First-principles data

La3Ni2P2N3 (I4/mmm), (103) surface, ending in half a plane of La over La and Ni; DFT (r2SCAN); direction-averaged surface stress (tensile positive) 0.0 N/m
intermetallic Er2Ni2In (Cmmm, no. 65), (0 0 1)-oriented surface, top layer 2 Er, then Ni2In; DFT (r2SCAN); workfunction 3.21 eV
Y3WB7 (yttrium tungsten boride) (Cmcm, no. 63), (0 0 1)-oriented surface, top layer B, then B and YWB; DFT (r2SCAN); workfunction 4.12 eV
ordered Mg0.5Zn0.5HfRh2 (R-3m, no. 166), (0001)-oriented surface, top layer a half layer of Mg, then Rh; DFT (r2SCAN); workfunction 3.76 eV